Computed values

We ran GGA-PBEsol on ordered KCl$_{0.6}$Br$_{0.4}$ (R$\bar{3}$m) (shear strain of +2.4% between the [0001] and [11$\bar{2}$0] directions) and found that its calculated lowest direct bandgap is 4.505 eV.
We ran DFT-LDA on ruthenium tungsten oxide (RuWO$_5$) (Amm2) ((100) biaxial strain, ε = +1.5%) (remark: doubtful: it includes the strain energy of another functional's geometry) and found that its total energy per atom referenced to zero strain is 16.15 meV atom⁻¹.
We ran GGA-PBE on Hg6S3Te2Se (P31m) and found that its volumetric mass density is 7.360 g/cc, its a is 7.657 Å, its c is 7.260 Å and its average of the 4 shortest interatomic distances from the Hg site is 2.716 Å.
We ran DFT-LDA on titanium sulfide (TiS) (P6$_3$/mmc) ((0001) biaxial strain, ε = +0.75%) and found that its near-Fermi-level density of states (DOS, window half-width ≈ 0.2 eV) is 0.606 states/eV per atom, its Fermi-surface average of v$_F$ is 2.787 10⁵ m/s, its total energy per atom referenced to zero strain is 1.334 meV atom⁻¹ and its half-trace of the in-plane stress tensor (compression negative) is 1.868 GPa.
We ran AM05 on strontium niobium titanium oxide (Sr$_2$NbTiO$_6$) (P4/mmm) (shear strain of +1.5% between the [110] and [001] directions) and found that its near-Fermi-level density of states (DOS, window half-width ≈ 0.2 eV) is 0.199 states/eV per atom.
When rubidium yttrium cadmium nitride (RbYCdN$_2$) (P222) ((100) biaxial strain, ε = -2.4%) is calculated with GGA-PBEsol (remark: doubtful), the harmonic mean of the directional hole effective masses is 1.243 m_e.
We ran GGA-PBEsol on Na2Zn2SiSe (P4mm) (+3% biaxial strain in the (001) plane) (remark: doubtful: the gap is so narrow that the bands may be crossed or inverted) and found that its calculated lowest direct bandgap is 0.283 eV.
When molybdenum arsenide (MoAs) (P6$_3$/mmc) is calculated with PBEsol+SOC, the calculated VBM–CBM gap is 0.0 eV.
We ran GGA-PBE on a sheet of MnCdCl4 (on the lattice of MgCdCl4) and found that its electron affinity is 4.3 eV.
We ran vdW-DF-cx on GaB5N3As3 (Cm) (remark: doubtful: it includes the strain energy of another functional's geometry) and found that its formation energy per atom is -0.2 eV/atom.
When ordered Ta$_{0.5}$Nb$_{0.5}$P (P4/mmm) is calculated with PET-OMat-S (machine-learned potential), the atomic volume is 16 Å^3/atom.
When lonsdaleite Ge (under uniaxial strain of -0.75% in the [11$\bar{2}$0] direction) is calculated with GFN1-xTB (tight binding), the lowest optical-branch frequency at the BZ center (negative for an imaginary mode) is 48.76 1/cm.
We ran GGA-PBEsol on a 2D sheet of ordered InTe$_{0.25}$Se$_{0.625}$S$_{0.125}$ (uniaxial strain ε$_{yy}$ = -1.5%, y in-plane and ⊥ shortest lattice vector) and found that its effective mass of electrons is 0.18 m_e.
We ran GGA-PBEsol on Ba2ZrSnO6 (P4/mmm) and found that its atomic volume is 14 Å^3/atom.
We ran MACE-MPA-0 (machine-learned potential) on lithium rhodium gallium oxide (Li$_2$RhGaO$_4$) (P$\bar{3}$m1) and found that its lowest optical-branch frequency at the BZ center (negative for an imaginary mode) is -167.4 1/cm.
We ran DFT-LDA on GaSb-I (under uniaxial strain of +2% in the [110] direction) and found that its total energy per atom referenced to zero strain is 2.579 meV atom⁻¹ and its σ (uniaxial, tension positive) is 1.444 GPa.